Task: estimate the r2SCAN result for an interstitial Ar atom (Ar<sub>i</sub>) in ZrSi<sub>2</sub> (zirconium disilicide) (Cmcm) (lowest-energy site, Ar kicks out Si and occupies its site, Ar coordinated by 2 Zr and 7 Si, host Si displaced off-lattice).
Answer: Bader charge of Ar -0.23 e and Bader volume of Ar 15.7 Å³